r2SCAN meta-GGA run on ZrTi2Nb in Pmma finished: reflectance (450 nm) = 54 %, reflectance (550 nm) = 58 %, reflectance (633 nm) = 62 %, reflectance (650 nm) = 62 %
r2SCAN meta-GGA run on Pd4Cu3Al in I4/mmm finished: permittivity at 633 nm (ε1) = -9.7, permittivity at 633 nm (ε2) = 18